First-principles data

formula; case; method; remark; O contribution to the conduction band minimum [%]; spin splitting at the bottom of the conduction band (E_minority − E_majority) [eV]
O-doped AlSb (F-43m, 5.4×10²⁰ cm⁻³, 3.12% of Sb sites substituted); q = 0 dopants in a periodic supercell, undoped-host r2SCAN+rVV10 lattice parameters, 3m site symmetry, scalar-relativistic; HSE06 on r²SCAN geometries; not checked against measurements; 0.3; 0.022